Within LDA, ordered In0.25Al0.25Ga0.5As0.25Sb0.75 [Pm] is found to have a calculated band gap of 0.00 eV.

Within LDA, Ru2ScGeP [I4mm] (constrained to the LaRu2GeP lattice) is found to have a calculated band gap of 0.00 eV.

Within PBEsol, Mg3S2Se [Immm] is found to have a calculated band gap of 2.23 eV.

Within LDA, Y3Ru2Pt [P4/mmm] (on the lattice of Y3Ru2Ni) is found to have a calculated band gap of 0.00 eV.

Within r2SCAN+SOC, ordered Rb3TeSe0.5S0.5 [P3] is found to have a calculated band gap of 1.69 eV.

Within HISS, Cu2O [Pn-3m] is found to have a calculated band gap of 2.79 eV. In experiments on Cu2O (Pn-3m), the band gap is 2.1 eV (cuprite).

Within HISS, Al2VHf [I4/mmm] is found to have a calculated band gap of 0.00 eV.

Within HSE06, Pb2SeS3 [Pm] is found to have a calculated band gap of 1.32 eV.

CuPt3Mo4 [Cmm2] (constrained to the Mo4Pt3Ag lattice) was studied in HSE06, where its calculated band gap equals 0.00 eV.

Within r2SCAN, InGaSSe2 [Cc] (-1% biaxial strain in the (010) plane) is found to have a calculated band gap of 1.52 eV.

Ca2NH [R-3m] was studied in HSE06, where its calculated band gap equals 2.94 eV.

CdAgLaSb2 [P3m1] was studied in HSE06, where its calculated band gap equals 0.54 eV.